Relaxed structures from a DFT study of a Si vacancy near the interface of HfSiO4 on Si(001)

They can include metastable forms and reference structures, such as a clean host or a free molecule. Learned potentials proposed many of the starting structures, and made any amorphous part.

A periodic cell (H8Hf38O176Si245, charge -1, net moment 1 μB), relaxed in HSE06:
467
Lattice="10.8885 10.8885 0 -10.8885 10.8885 0 -1.2979 0.0441 32.6726" pbc="T T T"
O 1.179 3.911 0.097
O 3.584 6.793 0.097
O 1.18 14.805 0.085
O 3.583 17.682 0.095
O -1.65 12.287 0.156
O 9.238 12.288 0.156
Si 0.239 5.205 0.476
Si 4.817 5.751 0.451
Si -5.27 10.225 0.466
Si 5.623 10.224 0.458
Si 0.234 16.095 0.471
Si 4.814 16.639 0.451
Si -3.477 8.628 0.646
Si 7.416 8.629 0.642
Si -2.786 13.364 0.635
Si 8.102 13.364 0.637
Si 2.545 7.906 0.737
Si -0.545 11.21 0.706
Si 10.343 11.209 0.705
Si 2.541 18.793 0.733
Si 2.259 2.86 0.768
Si 2.259 13.752 0.755
Si -1.573 4.156 1.741
Si -1.572 15.046 1.738
Si -4.453 6.844 1.805
Si 6.439 6.85 1.807
Si -4.408 12.105 1.769
Si 6.481 12.103 1.769
Si 3.834 4.123 1.908
Si -7.054 9.498 1.865
Si -1.712 9.546 1.891
Si 3.842 9.503 1.864
Si 9.177 9.546 1.892
Si 3.833 15.009 1.902
Si 1.027 1.385 2.063
Si 1.097 6.706 2.07
Si 1.031 12.279 2.056
Si 1.095 17.593 2.066
Si -3.018 5.457 3.099
Si -3.012 16.349 3.098
Si -0.346 8.147 3.23
Si -8.435 10.849 3.241
Si 2.459 10.857 3.236
Si -5.706 13.542 3.155
Si 5.18 13.542 3.152
Si -0.344 19.034 3.229
Si -0.328 2.817 3.3
Si -5.783 8.111 3.287
Si 5.115 8.123 3.293
Si -3.044 10.888 3.285
Si 7.845 10.888 3.286
Si -0.32 13.712 3.296
Si 2.496 5.4 3.391
Si 2.497 16.287 3.38
Si -4.334 14.94 4.496
Si 6.546 14.938 4.502
Si -1.713 6.786 4.565
Si -4.405 9.492 4.606
Si 1.07 9.496 4.569
Si 6.493 9.505 4.625
Si -7.092 12.237 4.575
Si 3.799 12.245 4.578
Si -1.673 12.286 4.6
Si 9.208 12.282 4.611
Si -1.706 17.676 4.569
Si 1.067 20.376 4.578
Si 1.068 4.071 4.684
Si 3.812 6.796 4.702
Si 1.077 14.967 4.681
Si 3.805 17.675 4.704
Si -5.758 10.86 5.947
Si -0.285 10.892 5.915
Si 10.595 10.879 5.923
Si -5.68 16.278 5.939
Si 5.196 16.272 5.95
Si -0.33 5.455 5.956
Si -3.047 8.135 5.957
Si 7.854 8.135 5.967
Si 2.408 8.167 5.985
Si 5.134 10.882 5.962
Si -8.46 13.559 5.975
Si -3.019 13.624 5.954
Si 2.436 13.573 5.979
Si 7.856 13.621 5.962
Si -0.316 16.348 5.958
Si 2.404 19.041 5.994
Si -1.668 4.08 7.327
Si -4.379 6.762 7.336
Si 1.036 6.801 7.307
Si -7.116 9.515 7.337
Si -1.657 9.519 7.259
Si 3.777 9.528 7.335
Si -9.83 12.203 7.328
Si -4.374 12.215 7.269
Si 1.069 12.22 7.325
Si 6.5 12.243 7.31
Si -7.077 14.937 7.283
Si 3.808 14.938 7.318
Si -1.646 14.969 7.321
Si -4.366 17.649 7.337
Si 1.035 17.688 7.337
Si -1.653 20.4 7.29
Si 2.427 5.424 8.614
Si -0.322 8.17 8.637
Si -3.006 10.867 8.637
Si 7.862 10.86 8.647
Si -5.731 13.549 8.614
Si -0.306 2.696 8.672
Si -3.019 5.424 8.708
Si -5.748 8.138 8.688
Si 5.136 8.133 8.673
Si -8.485 10.849 8.707
Si 2.422 10.883 8.7
Si -0.289 13.595 8.682
Si 5.155 13.584 8.692
Si -2.997 16.302 8.698
Si 2.424 16.313 8.655
Si -0.322 19.045 8.689
Si -1.697 1.336 10.02
Si 1.092 4.065 9.988
Si -7.139 6.788 10.043
Si -1.651 6.814 10.018
Si 3.757 6.765 10.01
Si -4.341 9.5 10.02
Si 1.033 9.505 9.997
Si 6.517 9.497 10.028
Si -7.077 12.221 9.995
Si -1.664 12.219 10.025
Si -4.364 14.871 9.967
Si 1.088 14.958 10.04
Si -4.392 4.064 10.063
Si -9.863 9.495 10.07
Si 3.816 12.22 10.058
Si -1.674 17.694 10.068
Si -0.267 5.449 11.323
Si 2.371 8.144 11.343
Si -8.414 13.595 11.331
Si -5.749 16.209 11.26
Si -3.05 2.675 11.415
Si -5.755 5.455 11.402
Si -8.5 8.132 11.434
Si -2.98 8.159 11.418
Si 5.158 10.825 11.419
Si -11.261 10.856 11.395
Si -5.714 10.867 11.352
Si -0.298 10.862 11.373
Si -3.044 13.542 11.399
Si 2.494 13.628 11.396
Si -0.289 16.326 11.392
Si -3.071 19.014 11.444
Si -1.63 4.089 12.64
Si -9.814 12.24 12.608
Si 1.087 6.748 12.733
Si -4.388 6.812 12.749
Si 3.802 9.396 12.717
Si -7.073 9.52 12.7
Si 1.138 12.207 12.652
Si -7.066 14.934 12.721
Si -1.676 14.951 12.691
Si -4.479 17.546 12.657
Si -1.611 9.512 12.804
Si -4.4 12.175 12.802
Si 6.446 12.23 12.817
Si 3.818 15.004 12.822
Si 1.023 17.669 12.832
Si -1.74 20.41 12.816
Si 4.5 7.385 13.82
Si -0.159 2.807 13.923
Si -0.227 13.589 13.923
Si -3.002 5.403 14.017
Si 2.698 5.628 14.032
Si -8.469 10.898 13.971
Si 2.515 10.867 14.013
Si -3.122 16.239 14.044
Si -0.228 8.127 14.146
Si -5.722 8.222 14.124
Si -3.03 10.814 14.18
Si 7.802 10.905 14.207
Si -5.756 13.559 14.159
Si 5.165 13.652 14.229
Si 2.449 16.355 14.203
Si -0.391 19.036 14.174
Si -1.553 1.477 15.217
Si 1.209 4.148 15.315
Si -1.536 12.237 15.28
Si -1.757 6.823 15.404
Si 1.318 9.447 15.419
Si -9.771 9.546 15.364
Si 1.005 14.94 15.404
Si -1.945 17.719 15.424
Si -7.027 6.86 15.539
Si -7.24 12.247 15.458
Si 3.68 12.309 15.494
Si -4.309 14.821 15.541
Si -4.24 4.082 15.55
Si -4.369 9.47 15.665
Si 5.148 7.949 15.936
Si 6.656 9.848 16.029
H -5.151 15.693 16.415
Si -0.401 5.321 16.52
Si -0.044 10.972 16.55
Si -11.021 11.112 16.541
Si -0.589 16.203 16.554
Si -5.235 5.874 16.69
Si -2.455 2.988 16.754
Si -8.168 8.531 16.786
Si -6.007 10.786 16.792
Si -8.881 13.375 16.813
Si -2.52 13.773 16.758
Si -3.526 7.539 16.869
Si 3.099 8.691 16.919
Si 1.977 13.34 16.864
Si -3.589 18.678 16.93
Si 4.943 11.07 17.009
O -1.405 4.19 17.172
O -1.562 15.049 17.195
O 0.927 12.112 17.265
O -9.991 12.199 17.274
O -7.073 9.654 17.503
O 0.361 6.229 17.638
H -0.804 10.255 17.606
H -0.896 21.278 17.585
O 0.219 17.087 17.652
O 3.843 9.997 17.803
O -2.627 2.099 18.082
H -5.61 5.502 18.077
O -5.543 11.702 18.079
O -2.674 12.911 18.101
O -8.847 8.219 18.242
O 5.294 12.084 18.247
O 2.354 8.147 18.276
O -8.53 13.881 18.314
O 2.293 13.858 18.367
O -3.21 7.554 18.482
O -3.38 18.317 18.507
Hf 0.696 7.247 19.23
Hf 0.55 18.084 19.268
O -7.729 11.572 19.602
Si -6.095 11.919 19.578
O -1.009 19.481 19.74
O -0.323 0.49 19.809
O -0.91 8.595 19.754
Hf -7.724 9.462 19.843
O -0.308 11.406 19.833
O 3.157 11.684 19.835
Si 4.766 12.056 19.759
Hf -2.034 1.787 19.942
Hf 3.287 9.517 19.925
O -1.006 5.946 19.997
O -6.757 7.791 20.037
Hf -2.053 12.651 19.958
Hf -9.344 13.043 19.951
O -1.104 16.809 20.021
Hf 1.526 13.086 20.061
O -0.089 3.304 20.152
O 1.326 9.327 20.191
O -5.79 13.38 20.177
O -0.145 14.201 20.173
O 1.975 6.325 20.335
Hf -2.581 7.332 20.345
O 4.195 7.825 20.277
O -9.646 9.25 20.294
O -3.378 11.315 20.304
O 7.542 11.327 20.317
O -6.527 16.007 20.255
O 4.346 16.021 20.29
O 1.931 17.184 20.271
O -2.524 3.71 20.425
Hf -2.679 18.192 20.36
Si -0.181 9.9 20.461
O -5.684 10.582 20.46
O 5.228 10.636 20.491
O 5.114 13.453 20.451
O -2.588 14.559 20.462
Si -0.256 20.768 20.468
Si -1.133 4.454 20.705
Si -1.206 15.318 20.738
Si 3.488 17.339 20.705
Si 3.531 6.418 20.792
Si -6.614 14.558 20.974
O -8.153 14.109 21.053
O 2.674 14.214 21.149
Si 4.219 14.64 21.115
O -3.277 9.025 21.255
O 7.584 9.016 21.253
Si -4.265 10.398 21.425
Si 6.65 10.412 21.442
O -3.789 6.271 21.666
O -3.841 17.145 21.673
O -9.504 11.885 21.867
O -7.731 9.802 22.026
O -0.53 9.929 22.032
O 1.374 11.937 21.952
O -0.632 20.837 22.032
O -1.548 1.714 22.11
O 3.16 9.847 22.093
O -1.561 12.564 22.12
O -0.917 4.787 22.287
O -7.323 6.685 22.28
O -0.959 15.661 22.309
O 3.597 6.55 22.383
O -1.574 7.416 22.352
O -1.611 18.289 22.352
O -5.957 14.784 22.475
O -5.147 9.281 22.583
O 5.744 9.29 22.61
O 4.85 14.916 22.608
Si -8.233 11.221 22.689
O -3.975 11.483 22.651
O 6.941 11.484 22.666
Si 2.661 11.267 22.755
O -7.068 12.274 22.916
O 3.817 12.335 22.969
Si -2.873 12.577 23.131
Si 8.03 12.602 23.123
Si -1.212 6.086 23.215
Hf -3.537 8.041 23.163
Si -1.241 16.969 23.228
Hf -3.55 18.936 23.195
Hf -4.306 5.094 23.34
Hf 4.124 8.228 23.306
Hf -6.759 8.252 23.317
Hf -11.075 11.319 23.285
Hf -0.187 11.305 23.314
Hf -4.332 15.96 23.338
O -3.566 3.144 23.356
O -3.551 14.018 23.39
O -5.156 7.001 23.863
O 5.739 7.004 23.889
O -8.804 8.023 24.043
O 2.085 8.024 24.034
O -2.615 5.952 24.062
O -9.049 10.926 24.072
O 1.843 10.953 24.133
O -2.644 16.827 24.069
O 0.058 6.213 24.179
Hf -6.314 13.597 24.181
O 0.04 17.112 24.175
Hf 4.585 13.639 24.253
O -1.971 1.044 24.352
O -1.99 11.894 24.357
O -3.04 9.149 24.657
O 7.853 9.171 24.667
Si 1.347 6.847 24.888
Si 1.33 17.743 24.892
O -0.238 20.957 24.939
O -0.238 10.04 24.951
O -5.231 12.22 25.021
O 5.688 12.232 25.026
O -5.228 4.428 25.208
O 2.436 5.693 25.24
O -6.925 9.246 25.176
O 3.975 9.222 25.163
O -5.267 15.299 25.166
O 2.415 16.586 25.247
O -7.87 14.039 25.317
O 3.016 14.049 25.37
Hf -9.158 9.469 25.706
Hf 1.741 9.46 25.725
Hf -2.03 10.326 25.795
Hf 8.864 10.361 25.793
Si 2.529 4.407 26.212
O 0.959 7.708 26.2
Si 2.518 15.316 26.241
O 0.936 18.614 26.196
Si -4.984 12.003 26.577
Si 5.911 12.01 26.585
Si -6.377 9.295 26.704
Si 4.526 9.285 26.688
O 1.079 4.272 26.945
O -3.453 11.57 26.916
O 7.446 11.601 26.93
O -1.059 1.198 26.975
O -1.067 12.068 26.971
O 1.066 15.178 26.966
O -5.26 8.184 27.077
O 5.634 8.169 27.068
O 5.074 10.741 27.072
O -5.837 10.755 27.087
Hf -5.173 4.442 27.243
O 1.186 10.636 27.229
O -9.684 10.668 27.198
Hf -5.178 15.327 27.211
O -5.25 13.401 27.303
O 5.602 13.401 27.308
O -1.909 9.189 27.416
O -1.912 20.104 27.411
O -7.741 9.129 27.536
O 3.158 9.135 27.521
O -7.297 15.506 27.452
O 3.583 15.536 27.473
O -3.263 15.612 27.744
O -3.255 4.713 27.764
Si -10.68 11.677 27.832
Si 0.196 11.666 27.838
O -9.761 12.91 28.42
O 1.121 12.904 28.412
Si -5.101 7.669 28.631
Si 5.79 7.66 28.622
O -5.703 6.159 28.664
Hf -2.491 11.983 28.679
Hf 8.412 11.991 28.69
O -5.701 17.038 28.652
Hf 0.601 4.097 28.788
Hf 0.588 14.979 28.803
O -1.316 3.206 28.91
Si -2.417 8.897 28.91
O -1.33 14.094 28.894
Si -2.417 19.796 28.904
Si -2.24 4.591 29.012
O -3.516 7.696 28.995
Si -2.251 15.481 28.995
O -3.514 18.592 28.987
O -0.923 5.602 29.079
O -7.355 11.742 29.092
O 3.534 11.736 29.075
O -0.932 16.488 29.078
O -11.471 11.187 29.191
O -0.599 11.195 29.202
O -3.047 10.268 29.478
O 7.848 10.277 29.484
O -5.99 8.58 29.599
O 4.893 8.568 29.587
Si -8.585 12.587 29.599
Si 2.304 12.581 29.585
O -5.638 14.703 29.559
O 5.256 14.714 29.563
Hf 3.681 5.044 29.714
O 1.615 5.714 29.652
Hf -7.548 9.787 29.687
Hf 3.34 9.783 29.68
Hf 3.672 15.935 29.717
O 1.604 16.597 29.668
O -1.093 8.501 29.831
O -3.721 12.964 29.782
O 7.17 12.973 29.779
O -1.093 19.393 29.821
O -9.281 8.784 29.938
O 1.608 8.778 29.935
O -8.486 14.2 29.905
O 2.404 14.192 29.898
O -3.171 15.433 30.336
Si -4.339 3.399 30.443
O -3.161 4.546 30.354
Hf 0.168 7.006 30.418
Si -4.343 14.282 30.437
Hf 0.156 17.894 30.418
O 1.576 11.546 30.607
O -9.317 11.555 30.62
Hf -10.701 10.093 30.751
Hf 0.187 10.091 30.75
O 3.966 5.377 31.604
O -7.051 10.25 31.589
O 3.843 10.248 31.58
O 3.964 16.261 31.606
O -0.941 6.079 31.744
O -0.959 16.971 31.742
H -4.354 8.27 31.95
H 6.542 8.27 31.947
O -4.77 14.059 31.969
O 6.116 14.057 31.971
O 0.409 8.409 32.066
O -11.93 10.769 32.069
O -1.038 10.768 32.072
O 0.402 19.294 32.063
H -9.24 13.09 32.34
H 1.647 13.097 32.324
